TiN(111) with a complete NH monolayer at the would-be N positions, N atom (in C4H12NSi; bonded to 2 C and Si) of the adsorbed product of the step N-H* + SiH2(NEt2)2 → N-SiH2(NEt2)* + HNEt2, coverage 1.08 per nm² by r2SCAN ΔSCF on r2SCAN+rVV10 geometries (remark: its lab check passed, but had no case like this; an idealized termination; the product may have lower forms) -> initial-state contribution to the substrate-referenced nitrogen 1s binding-energy shift 0.02 eV